CsTlO2 in R-3m ((0001)-plane biaxial strain: -0.75%) was studied in DFT-r2SCAN, where its static dielectric constant equals 15.9.

Within MACE-MPA-0 (machine-learned potential), ordered Sn0.5Ge0.2Si0.3 in Imm2 ((100)-plane biaxial strain: -1.6%) is found to have a softest optical mode frequency at q = 0 (negative if unstable) of 26.23 cm-1.

Ca4MgZnO6 in C2/m was studied in DFT-PBEsol, where its mean atomic volume equals 12.1 Å^3/atom.

Within PET-MAD-S 1.6 (machine-learned potential), Au2Al3 in P-3m1 is found to have a bulk modulus of 97 GPa.